DFT results

| formula | symmetry | case | functional | remark | result |
|---|---|---|---|---|---|
| MnIr2Sn | Fm-3m | at the lattice parameters of MnIr2Ga | MS-PBEl | - | density of states within about 0.2 eV of the Fermi level 0.451 states/eV per atom; mean Fermi velocity 3.839 10⁵ m/s; spin polarisation near the Fermi level 16.47 %; largest spin moment on one atom 3.767 μB |
| carbon tetrafluoride | C2/c | - | vdW-DF-C09 | without LO-TO splitting | highest zone-center phonon frequency 1249 cm⁻¹ |
| CrRuP | Pnma | under 2.5 GPa | PBEsol | doubtful: the gap is so narrow that the bands may be crossed or inverted | calculated band gap 0.05 eV |
| WMn2B4 | Immm | +1.5% biaxial strain in the (010) plane | MS-PBEl | - | density of states within about 0.2 eV of the Fermi level 0.295 states/eV per atom; spin polarisation near the Fermi level -28.83 %; largest spin moment on one atom 1.996 μB |
| AgCu2GaS4 | Pmn21 | -3% axial strain in the [001] direction | LDA (VWN) | - | calculated band gap 0.00 eV |
| MgCd6ZnS8 | P-42m | under 1 GPa | HSE06 | - | volume 24.0 Å³ per atom |
| ordered Ag2In0.5Ga0.5 | Cmcm | -0.5% (100) biaxial strain | PBEsol | - | density of states within about 0.4 eV of the Fermi level 0.235 states/eV per atom; energy relative to the unstrained cell 0.419 meV/atom; mean in-plane stress, positive in tension -0.929 GPa |
| ordered Cd0.25Hg0.75S | P-43m | +3% (110) biaxial strain, out-of-plane dimension fixed | r²SCAN | - | energy relative to the unstrained cell 17.42 meV/atom; mean in-plane stress, positive in tension 3.474 GPa |